First-principles data

DFT (PBEsol) predicts that a sheet of ZrTiSe2Te2 has a near-Fermi-level density of states (DOS, window half-width ≈ 0.4 eV) of 0.400 states/eV per atom.
DFT (PBEsol) gives the (010) surface of CdZn2O3 (space group Cc) (5.0 Å film) an ionisation energy of 5.4 eV.
r2SCAN+SOC gives a (100)-oriented surface of Ca1 La2 Mg5 (space group I4/mmm, #139) (d_slab = 12.4 Å) a near-Fermi-level density of states (DOS, window half-width ≈ 0.2 eV) of 0.895 states/eV per atom.
DFT (PBEsol) gives Mg4Ga2N (space group I41/amd) a near-Fermi-level density of states (DOS, window half-width ≈ 0.4 eV) of 0.164 states/eV per atom.
EAM (force field) gives Cu3 Ni8 (space group C2/m, #12) a bulk modulus B_0 of 176 GPa.
hybrid DFT (HSE06) gives a neutral interstitial hydrogen atom (H(i)) in Al1 Mg1 Zr2 (space group I4/mmm, #139) (supercell size: 32 atoms, reference: pure elements) (remark: doubtful: it includes the strain energy of another functional's geometry) an E_f of -0.6 eV.
PET-OMat-S (machine-learned potential) predicts that Co4 P2 Zr1 (space group P42/mnm, #136) has a volume of 12 A^3/atom.
DFT (r2SCAN) predicts that a (010)-oriented surface of Cd2 O6 W1 Zn1 (space group P21/c, #14) (d_slab = 8.2 Å) has an electron affinity (EA) of 3.9 eV.
DFT (PBEsol) predicts that a (100)-oriented surface of Al1 B5 N6 (space group C2, #5) (d_slab = 7.9 Å) has an ionisation energy of 6.8 eV.
DFT (PBEsol) gives Ge1 In1 La3 (space group Fmmm, #69) a ΔE_f of -0.6 eV/atom.
DFT (PBEsol) gives La6SbTe3S2 (space group C2/m) a bulk modulus B_0 of 67 GPa.
DFT (r2SCAN) predicts that the (10-10) surface of Sc6WSb2 (space group P-62m) (6.5 Å film) has an average nearest-neighbor distance of 2.851 Å, a z_max − z_min of the slab's atomic positions of 4.646 Å and a shortest interatomic distance of 2.724 Å.